| Compound | Space group | Case | Theory | Remark | Surface energy [J/m2] |
|---|---|---|---|---|---|
| hexagonal perovskite cesium vanadium trichloride | - | (10$\bar{1}$0) face, 12.4 Å thick layer | HISS | not the ground state; doubtful: it includes the strain energy of another functional's geometry | 0.10 |
| α-PbCl2-type manganese(II) fluoride | - | (010) face, 10.5 Å thick layer | r²SCAN | not the ground state; doubtful: the cells may differ in a second way, such as a distortion that only some of them made, so their differences needn't come from the stated change | 0.39 |
| monoclinic Y$_{2}$Pt$_{2}$In$_{3}$ | #12 | (001) face, 20.3 Å thick layer | r2SCAN+SOC | doubtful: it includes the strain energy of another functional's geometry | 1.09 |
| hexagonal LiBaBi | #194 | (11$\bar{2}$0) face, 7.5 Å thick layer | HSE | - | 0.66 |